Calculated properties

1. MgLu2TiO6 (space group P2_1/c), neutral Va_Ti, 40 atoms/cell: PBEsol M_tot per cell 4 μB, maximum atom-resolved spin moment 0.458 μB
2. CaMgGe (space group P4/nmm), As substituting for Ge, 1 in 8: r2SCAN (remark: doubtful: the moment doesn't fit the electron count, so bands are partly filled on this k-mesh) M_tot per cell 0.738 μB, maximum atom-resolved spin moment 0.043 μB
3. kesterite-type Cu2ZnGeTe4, Zr_Zn, 1 out of 4: r2SCAN (remark: doubtful: the moment doesn't fit the electron count, so bands are partly filled on this k-mesh) M_tot per cell 0.506 μB, maximum atom-resolved spin moment 0.294 μB
4. ZnInAsTe (space group R3m), Bi_Te, 1 out of 7: LAK (remark: doubtful) M_tot per cell 0.250 μB, maximum atom-resolved spin moment 0.094 μB